Simulation summary

| compound | space group | functional | Debye temperature (elastic) [K] |
|---|---|---|---|
| Sc₂InAlN₄ | P2/m | DFT-PBEsol | 724.6 |
| Ga4AlSb5 | R3m | DFT-PBEsol | 260.6 |